Computed values

[r2SCAN ΔSCF] low-density a-InGaZnO₄ (ρ = 4.75 g/cm³), hydroxyl's O at interstitial H (charge -1; with two electrons trapped on metals) (remark: a learned potential made the glass; without the cell's charged background, about 0.2 eV higher per unit of positive charge; some sites may ionize in a larger cell; some sites include a lasting rearrangement of the glass; most sites are probably less stable than at charge +1): average O 1s binding energy shift of 32 sites with respect to the O average in the defect-free film = 1.08 eV, ΔBE(O 1s) relative to the O mean in the defect-free film (min of 32 sites) = -0.10 eV, E_b(O 1s, highest of 32 sites) − E_b(O 1s, defect-free film mean) = 2.08 eV, ΔE_B(O 1s) averaged over the 4 sites with a first coordination shell of 2 In and 1 Zn, measured from the mean O value in the film without defects = 1.28 eV, ΔE_B(O 1s) averaged over the 6 sites with a first coordination shell of 1 In and 1 Ga, measured from the mean O value in the film without defects = 0.84 eV, avg. ΔBE(O 1s) (5 sites bonded to 1 In + 1 Ga + 1 Zn, vs. mean O BE of the defect-free film) = 1.44 eV
[r2SCAN ΔSCF on r2SCAN+rVV10 geometries] silanol-terminated SiO₂ (α-cristobalite, (101) face) with 4.9 single ≡Si–OH sites per nm², O atom (in C3H10HfNO2; bonded to H and Hf; accepting an H bond from O; one of 2 alike) of the adsorbed product of the step O-Hf(NEtMe)2(OH)* + H2O → O-Hf(NEtMe)(OH)2* + HNEtMe (earlier: Hf(NEtMe)4 binds at O-H and loses NEtMe as HNEtMe, then H2O replaces the grafted group's NEtMe with OH, releasing HNEtMe), adsorption density 0.61 nm⁻² (remark: not checked against measurements; the product may have lower forms): O 1s binding energy shift relative to O bonded to 2 H in gas-phase H₂O = -2.25 eV, initial-state contribution to the O 1s core-level shift relative to O bonded to 2 H in gas-phase H₂O = 0.31 eV, final-state effect on the O 1s core-electron binding energy shift from O bonded to 2 H in gaseous H₂O = -2.56 eV